{"formula": "Cu", "sg": "Fm-3m", "case": "F_Cu-N_i pair, supercell size: 108 sites", "xc": "RPBE on rescaled r2SCAN geometries", "remark": "not checked against measurements", "binding energy E_b in the most energetically favorable arrangement identified (positive values indicate attraction) [eV]": 0.257}